Calculations on the recoil ejection of W from the surface of clean W(100) (E_recoil = 8.911 eV, directed along the outward normal, on the topmost W (9 W–W bonds to the slab), A_cell = 0.80 nm², T = 0 K, single run) with r2SCAN molecular dynamics yield an E_kin,⊥ of the W atom at 17.16 fs of 7.82 eV, an E_kin,⊥ of the W atom at 37.05 fs of 5.98 eV, an E_kin,⊥ of the W atom at 60.09 fs of 4.33 eV, an E_kin,⊥ of the W atom at 82.45 fs of 3.24 eV, an E_kin,⊥ of the W atom at 114.15 fs of 2.21 eV and an E_kin,⊥ of the W atom at 150.06 fs of 1.49 eV.